Simulation summary

With r²SCAN+rVV10, we obtain for ordered W0.75Mo0.25Ge0.25Si1.75 in Pmm2 (under +2.25% shear between [001] and [010]) a DOS near E_F (about ±0.4 eV) of 0.107 states/eV per atom.
Calculations on TaYSe2Te2 in P-6m2 with PBE+D3(BJ) yield a DOS near E_F (about ±0.4 eV) of 0.839 states/eV per atom.
With LDA, we obtain for HfW2TaSe8 in P-6m2 a DOS near E_F (about ±0.4 eV) of 0.310 states/eV per atom.
Calculations on NbHf3O8 in Pmm2 (-0.75% [001] uniaxial strain) with PBE (remark: doubtful) yield a DOS near E_F (about ±0.4 eV) of 0.305 states/eV per atom.
Calculations on Li3FeN2 (lithium iron nitride) in Ibam (at 8 GPa) with RPBE yield a DOS near E_F (about ±0.4 eV) of 0.349 states/eV per atom, a spin polarization around the Fermi energy of -40.38 % and a max. atomic spin moment m_s of 0.772 μB.
Calculations on InSr2LiSb2 in Pmn2_1 (under +0.75% shear between [010] and [001]) with PBEsol yield a DOS near E_F (about ±0.4 eV) of 0.300 states/eV per atom.
With revPBE, we obtain for MoTaW2P4 in P-6m2 a DOS near E_F (about ±0.4 eV) of 0.403 states/eV per atom.
Calculations on WTiO2 in P-6 with r²SCAN+rVV10 yield a DOS near E_F (about ±0.4 eV) of 0.619 states/eV per atom.
Calculations on CuAu-type NiPt with LDA yield a DOS near E_F (about ±0.4 eV) of 1.710 states/eV per atom.
Calculations on MgZn2-type Fe2Sc ((0001) in-plane biaxial strain of -1%) with LDA yield a DOS near E_F (about ±0.4 eV) of 1.153 states/eV per atom, a spin polarization around the Fermi energy of -4.81 % and a max. atomic spin moment m_s of 1.176 μB.
Calculations on Si8C7Ge in P3m1 (at 4 GPa) with r²SCAN yield a DOS near E_F (about ±0.4 eV) of 0.096 states/eV per atom.
Calculations on Ni2FeMn in Pmmm (+2% biaxial strain in (001), no Poisson relaxation) with LDA (VWN) yield a DOS near E_F (about ±0.4 eV) of 1.050 states/eV per atom and a max. atomic spin moment m_s of 2.747 μB.